When ordered YSi₀.₅Ge₀.₅ [#38] (superlattice with 3/3 periodicity) is calculated with r2SCAN, the average nearest-neighbor distance around Ge (CN = 2) is 2.654 Å.